Simulation summary

Task: estimate the r2SCAN+rVV10 result for Li2TeBr6 (P-31m).
Answer: IE (monolayer) 7.20 eV, single-layer electron affinity 4.33 eV, layer thickness z$_{max}$ − z$_{min}$ from atomic coordinates 3.10 Å, relaxation strain of the exfoliated layer 0.2 %, bulk interlayer spacing 6.29 Å and minimum interlayer atom–atom distance 3.90 Å

Q: What does r2SCAN+rVV10 give for orthorhombic PbVO$_3$Cl (No. 62)?
A: The IE (monolayer) is 6.58 eV, the single-layer electron affinity is 4.01 eV, the layer thickness z$_{max}$ − z$_{min}$ from atomic coordinates is 3.02 Å, the bulk interlayer spacing is 5.01 Å and the minimum interlayer atom–atom distance is 3.13 Å.

Q: What does r2SCAN+rVV10 give for orthorhombic bismuth telluride (No. 62)?
A: The IE (monolayer) is 5.44 eV, the single-layer electron affinity is 4.11 eV, the layer thickness z$_{max}$ − z$_{min}$ from atomic coordinates is 6.63 Å, the bulk interlayer spacing is 6.55 Å and the minimum interlayer atom–atom distance is 3.65 Å.

Q: What does r2SCAN+rVV10 give for monoclinic BiTe$_2$ (No. 12)?
A: The IE (monolayer) is 5.10 eV, the single-layer electron affinity is 4.18 eV, the layer thickness z$_{max}$ − z$_{min}$ from atomic coordinates is 3.71 Å, the bulk interlayer spacing is 5.19 Å and the minimum interlayer atom–atom distance is 3.60 Å.

Q: What does r2SCAN+U+rVV10 give for monoclinic Mn$_5$(TeO$_3$)$_4$Cl$_2$ (No. 14)?
A: The IE (monolayer) is 6.04 eV, the single-layer electron affinity is 3.20 eV, the net magnetic moment of the monolayer is 5 μB per formula unit, the layer thickness z$_{max}$ − z$_{min}$ from atomic coordinates is 8.10 Å, the bulk interlayer spacing is 8.13 Å and the minimum interlayer atom–atom distance is 3.17 Å.

Task: estimate the r2SCAN+rVV10 result for orthorhombic NaTl$_2$TaS$_4$ (No. 31).
Answer: IE (monolayer) 5.41 eV, single-layer electron affinity 2.50 eV, layer thickness z$_{max}$ − z$_{min}$ from atomic coordinates 6.40 Å, bulk interlayer spacing 9.31 Å and minimum interlayer atom–atom distance 3.35 Å

Q: What does r2SCAN+rVV10 give for orthorhombic AuAlS$_2$ (No. 49)?
A: The IE (monolayer) is 5.33 eV, the single-layer electron affinity is 2.96 eV, the layer thickness z$_{max}$ − z$_{min}$ from atomic coordinates is 2.55 Å, the bulk interlayer spacing is 4.53 Å and the minimum interlayer atom–atom distance is 3.31 Å.

Q: What does r2SCAN+rVV10 give for triclinic Ra(OH)At·4H$_2$O (No. 2)?
A: The IE (monolayer) is 6.58 eV, the single-layer electron affinity is 2.57 eV, the layer thickness z$_{max}$ − z$_{min}$ from atomic coordinates is 7.64 Å, the bulk interlayer spacing is 8.17 Å and the minimum interlayer atom–atom distance is 2.69 Å.

Task: estimate the r2SCAN+rVV10 result for BiSe2 (C2/m).
Answer: IE (monolayer) 5.62 eV, single-layer electron affinity 4.15 eV, layer thickness z$_{max}$ − z$_{min}$ from atomic coordinates 3.35 Å, bulk interlayer spacing 5.17 Å and minimum interlayer atom–atom distance 3.28 Å

Q: What does r2SCAN+rVV10 give for orthorhombic Ge$_3$TeSe$_2$ (No. 36)?
A: The IE (monolayer) is 5.26 eV, the single-layer electron affinity is 3.65 eV, the layer thickness z$_{max}$ − z$_{min}$ from atomic coordinates is 2.20 Å, the bulk interlayer spacing is 5.52 Å and the minimum interlayer atom–atom distance is 3.71 Å.

Q: What does r2SCAN+rVV10 give for monoclinic PbHgBr$_4$ (No. 12)?
A: The IE (monolayer) is 7.06 eV, the single-layer electron affinity is 4.76 eV, the layer thickness z$_{max}$ − z$_{min}$ from atomic coordinates is 3.37 Å, the bulk interlayer spacing is 6.27 Å and the minimum interlayer atom–atom distance is 3.77 Å.

Q: What does r2SCAN+rVV10 give for orthorhombic niobium ditelluride (No. 42)?
A: The IE (monolayer) is 5.19 eV, the single-layer electron affinity is 5.10 eV, the net magnetic moment of the monolayer is 1 μB per formula unit, the layer thickness z$_{max}$ − z$_{min}$ from atomic coordinates is 3.66 Å, the bulk interlayer spacing is 7.09 Å and the minimum interlayer atom–atom distance is 3.91 Å.